Computed values

With LAK on r²SCAN geometries, we obtain for an O atom (bonded to 1 In and 2 Ga; to 2 In and 2 Ga without the defect; 2.63 Å from the defect) at an O vacancy (charge +2; the missing O was bonded to 3 In; nearest metals In at 2.3 Å, In at 2.6 Å, In at 2.7 Å, Ga at 2.8 Å and Ga at 3.1 Å) in a-InGaZnO₄ model prepared by cooling at 3 K/ps (remark: such values missed their lab check; a learned potential made the glass) a quadrupole coupling C_Q of ¹⁷O of 3.72 MHz.